Calculated properties

| Crystal | Symmetry | Theory | Calculated E_gap [eV] |
|---|---|---|---|
| Cu₂ZnIn₂S₅ | Cm | SOGGA11-X | 3.18 |